DFT results

Formula & Symmetry & Case & Method & Remark & Result & experiment \\
\hline
amorphous SiO$_2$ with 4.1 OH/nm² & - & reaction [C6H4N3]* + RuO4 → [C6H4N3]O2RuO2* at a full inhibitor layer of benzotriazole (bound by benzotriazole + OH* → C6H4N3* + H2O; 2.1 per nm²), less one molecule per cell,, 1.45 nm² cell & rev-vdW-DF2//r2SCAN+rVV10 & not checked against measurements; a higher saddle may lie on the way; an unconfirmed saddle; one patch of a glass that a learned potential made; the reference layer relaxed to a lower form; the slab has a lower form & TS energy relative to separated reactants 0.27 eV; barrier height measured from the adsorbed state 0.65 eV & - \\
near-interface V_Ga, fully strained (pseudomorphic) Al$_{0.5}$Ga$_{0.5}$N on GaN(0001) & - & 6.0 Å into the Al0.5Ga0.5N from interface 2, the N face, (000-1), of GaN against Al0.5Ga0.5N, at a site bonded to 4 N & TASK & one site in one model; one charge is only metastable; the defect moves or rebonds away from this site; a broken-symmetry spin state; the same calculation in HSE06 missed its lab check & +2/+1 trap level above the GaN valence band edge -0.82 eV & - \\
gas-phase reaction [TaCl5]2 → 2 TaCl5 & - & - & a collision-limit estimate on ωB97M(2)//PBE0-D3(BJ) & not checked against measurements & maximum possible log10 k∞ at 200 °C, k∞ in s⁻¹ 10.8; maximum possible log10 k∞ at 300 °C, k∞ in s⁻¹ 12.2 & - \\
bare W(110) & - & C atom (in C2H6N; bonded to 3 H and N; one of 2 alike) of the adsorbed product of the step Ti(NMe2)4 → Ti(NMe2)3* + NMe2*, coverage 0.88 per nm² & RPBE ΔSCF on r2SCAN+rVV10 geometries & not checked against measurements; the product may have lower forms & C 1s core-electron binding energy shift (ΔCEBE) referenced to C attached to 3 H and one N in gaseous Ti(N(CH3)2)4 after addition of the work function of the surface without adsorbates -0.81 eV & - \\
Al$_3$Ta (211) surface & I4/mmm, no. 139 & outer planes as cut: Al/Al/Al/Ta at depths of 0.0/0.4/0.8/1.3 Å, axes: 3.8 × 3.8 × 8.6 Å & r2SCAN+rVV10//rev-vdW-DF2 & not checked against measurements & E$_{vac}$ − E$_F$ 4.28 eV & Al3Ta (phase not stated): work function 3 eV (1500 K, approximate) \\
a bilayer of α-In2Se3-type Ga2S3 (fourfold side down) on α-In2Se3-type Ga2S3 (fourfold side up) in AcBbA BaAcB stacking & - & sites lettered from the bottom, anions in capitals & optB86b-vdW & not checked against measurements; sensitive to the choice of valence shells & van der Waals gap (distance between facing atomic planes) 3.176 Å & - \\
4H-SiC (P63mc) with As on 2.78% of the C sites (1.3×10²¹ cm⁻³) & - & periodic array of neutral dopants, site beside 4 Si (hexagonal), at the undoped r2SCAN lattice, site symmetry 3m, no spin-orbit coupling & DFT-r2SCAN & not checked against measurements; another form is close in energy, and other methods may prefer it & Fermi level position with respect to the conduction band edge (E$_F$ − E$_c$) 0.335 eV & - \\
monoclinic ZrO2 & P21/c & Cu on Zr's site & DFT-HSE06 & a further charge may be stable; this method missed its lab check & q$_{min}$ (lowest stable charge state) -3 e & - \\
pristine bixbyite Y$_2$O$_3$(111) surface & - & reaction Y* + 3 Hhfac(g) → Y vacancy holding 3 H + Y(hfac)3(g) at a top Y atom (originally bonded to 5 O), 1.94 nm² cell & r2SCAN+rVV10 & this method missed its lab check on which materials etch & energy change of the overall reaction per etched atom -2.11 eV & - \\
the aqueous cleavage of the Si-O bond of SiF3-OB(OH)3⁻ (a cluster model of borosilicate glass) by HF & - & 3 further explicit waters, etchant at 1 mol/L, associative path & ωB97M-V/C-PCM//B3LYP-D4 & this method missed its lab check; in ωB97M-V/SMD it lies below a neighboring minimum, so is no barrier from that side & ΔG‡ of TS4 (H transfer) measured from the separated reactants at 25 °C -25.3 kJ mol⁻¹ & - \\
bare monoclinic HfO2(-111) & - & surface Hf atom (bonded to 6 O, and to Cl of the adsorbate; 1.4 Å below the adsorbate-free surface's top heavy atom; one of 3 alike) beside intact adsorbed TiCl4, coverage 0.76 per nm² & PBEsol ΔSCF on r2SCAN+rVV10 geometries & its lab check passed, but had no case like this; less sure for a transition metal in a compound & ΔE$_B$(Hf 4f7/2) relative to the substrate line 0.12 eV & - \\
gaseous SbHF⁺ & - & singlet, cation of: fluorohydridoantimony & ωB97X-D3(BJ) & - & distance between Sb and H 1.707 Å; distance between Sb and F 1.850 Å; fluorine–antimony–hydrogen angle 93 deg & - \\